amorphous InGaZnO4 of low density (4.75 g/cm³), Ga atom (bonded to 4 O; 3.03 Å from the defect) at an O vacancy holding one H (charge -1; as H on metal; the missing O was bonded to 2 In and 1 Ga; nearest metals Ga at 1.8 Å, In at 2.2 Å, Zn at 2.7 Å, Ga at 3.0 Å and In at 3.2 Å) | r2SCAN (remark: such values missed their lab check; a learned potential made the glass; it may ionize in a larger cell; metals trap two of the electrons, and in HSE06 such forms are almost never as stable as charge +1) | quadrupole coupling C_Q of ⁷¹Ga 15.3 MHz | field-gradient asymmetry η 0.62